Q: What does HSE06 ΔSCF on r2SCAN geometries give for an In atom (with a share of the trapped electrons; neighbours O at 2.12, 2.17 and 2.63 Å; nearest metal Zn at 2.73 Å; 2.98 Å from the defect) at interstitial H (charge -1; as a hydroxyl; nearest metals In at 2.5 Å, Zn at 2.5 Å, In at 2.8 Å, Ga at 2.9 Å and In at 3.0 Å) in reduced-density amorphous InGaZnO4 (ρ = 4.75 g cm⁻³) (remark: not checked against measurements; a learned potential made the glass; metals trap two of the electrons, and in HSE06 such forms are almost never as stable as charge +1; without the cell's charged background, about 0.2 eV higher per unit of positive charge)?
A: The In 3d core-level binding energy shift relative to the In average in the defect-free film is -0.26 eV.